{"formula": "gaseous ClCO", "case": "name: chloroformyl radical", "xc": "ωB97X-D3(BJ)", "r(C-O) [Å]": 1.157, "r(C-Cl) [Å]": 1.782, "θ_Cl-C-O [°]": 129}
{"formula": "gaseous HCOF⁻", "case": "doublet, anion of: formyl fluoride", "xc": "ωB97X-D3(BJ)", "remark": "the ion is at best metastable", "r(C-O) [Å]": 1.246, "r(C-H) [Å]": 1.118, "r(C-F) [Å]": 1.515, "θ_F-C-H [°]": 101, "θ_F-C-O [°]": 115, "θ_H-C-O [°]": 121}